MgSc₂Si₂ in P4/mbm, No. 127
functional: DFT-PBEsol
mean atomic volume: 18.2 A^3/atom

Hf₄NiPd₇Sn₄ in P4̄3m, No. 215
functional: r2SCAN+rVV10
mean atomic volume: 17.1 A^3/atom

AlIn₂NP₂ in Imm2, No. 44
functional: SevenNet-0 (machine-learned potential)
mean atomic volume: 20.3 A^3/atom

Al₆CoRh₂Ru₃ in Cmmm, No. 65
functional: hybrid DFT (HSE06)
mean atomic volume: 12.8 A^3/atom

Au₂Co₃Cu₂Sc₂ in Fmm2, No. 42
functional: DFT-PBEsol
mean atomic volume: 14.0 A^3/atom

SrCa3Zr4O12 in P-42m
functional: DFT-PBEsol
mean atomic volume: 13.1 A^3/atom

Cu₂HgIn₂S₅ in Cm, No. 8
functional: MACE-MPA-0 (machine-learned potential)
mean atomic volume: 23.0 A^3/atom

B₂CoFe₂ in P4/mbm, No. 127
functional: DFT-PBEsol
mean atomic volume: 8.3 A^3/atom

CoGaHfRh in F4̄3m, No. 216
functional: DFT-PBEsol
mean atomic volume: 14.2 A^3/atom

CuIn in I4/m
functional: SevenNet-0 (machine-learned potential)
remark: doubtful: it relaxed to a cell whose proportions differ from the given one's by over 8%
mean atomic volume: 19.2 A^3/atom

Ru₅Si₄Ta in P4/mmm, No. 123
functional: DFT-PBEsol
mean atomic volume: 12.9 A^3/atom

CsH₂PdRb in Cmcm, No. 63
functional: DFT (r2SCAN)
mean atomic volume: 25.5 A^3/atom

CuRb₅Sb₂ in R3̄m, No. 166
functional: hybrid DFT (HSE06)
mean atomic volume: 40.7 A^3/atom

La₅Nb₂O₁₂ in C2/m, No. 12
functional: DFT-PBEsol
mean atomic volume: 15.2 A^3/atom

BrCa₃Cl₂P in P4/mmm, No. 123
functional: LC-ωPBE
mean atomic volume: 27.1 A^3/atom

Ag₃BiCa₄ in R3̄m, No. 166
functional: PET-OMat-S (machine-learned potential)
mean atomic volume: 27.3 A^3/atom

Cr₂CuN in Pmmn, No. 59
functional: DFT-PBEsol
mean atomic volume: 9.9 A^3/atom

NiPt₃RhW in Cmcm, No. 63
functional: DFT (r2SCAN)
mean atomic volume: 14.3 A^3/atom

MnPtAl in P63/mmc
functional: MACE-MPA-0 (machine-learned potential)
mean atomic volume: 14.8 A^3/atom

ZnHg2SSe2 in Cmc21
functional: DFT (r2SCAN)
mean atomic volume: 25.9 A^3/atom

B4CO4 in I-4
functional: r2SCAN+D4
mean atomic volume: 6.6 A^3/atom

AsBiCu₆Te₈ in Amm2, No. 38
functional: DFT (r2SCAN)
mean atomic volume: 27.6 A^3/atom

SrCa3Sn2O8 in Amm2
functional: hybrid DFT (HSE06)
mean atomic volume: 14.0 A^3/atom

Cd₃MgO₈Sn₂ in Pm, No. 6
functional: SevenNet-l3i5 (machine-learned potential)
mean atomic volume: 12.8 A^3/atom

CaCoTeO5 in C2/c
functional: PET-OMat-S (machine-learned potential)
mean atomic volume: 13.5 A^3/atom

NbSn2Te4Se2 in C2/m
functional: rVV10
mean atomic volume: 30.2 A^3/atom

Ta2WC3 in I4/mmm
functional: DFT-PBEsol
mean atomic volume: 10.7 A^3/atom

S₈Sn₂TaTi in P2/m, No. 10
functional: r2SCAN+D3(BJ)-ATM
mean atomic volume: 21.9 A^3/atom

S₂Se₃TeTi₃ in Cm, No. 8
functional: r2SCAN+D3(BJ)
mean atomic volume: 22.0 A^3/atom

Ga₃RuSr₂ in P6₃/mmc, No. 194
functional: DFT (r2SCAN)
mean atomic volume: 21.6 A^3/atom

O₄PbSr₃ in Pm3̄m, No. 221
functional: SevenNet-0 (machine-learned potential)
mean atomic volume: 17.8 A^3/atom

Ga₂Ru₈TaZr₅ in P2/m, No. 10
functional: DFT-PBEsol
mean atomic volume: 15.8 A^3/atom